First-principles data

With LAK ΔSCF on r2SCAN geometries, we obtain for an In atom (with a share of the trapped electrons; neighbours O at 2.13, 2.26, 2.32, 2.33 and 2.60 Å; nearest metal In at 2.93 Å; 2.01 Å from the defect) at an O vacancy holding one H (charge -1; as H on metal; the missing O was bonded to 2 In, 1 Ga and 1 Zn; nearest metals In at 1.6 Å, In at 2.0 Å, Zn at 2.2 Å, Ga at 3.3 Å and Ga at 3.4 Å) in glassy InGaZnO4 (remark: not checked against measurements; a learned potential made the glass; metals trap two of the electrons, and in HSE06 such forms are almost never as stable as charge +1; without the cell's charged background, about 0.2 eV higher per unit of positive charge) an In 3d XPS binding energy shift vs. the mean over In atoms in the defect-free film of -0.57 eV.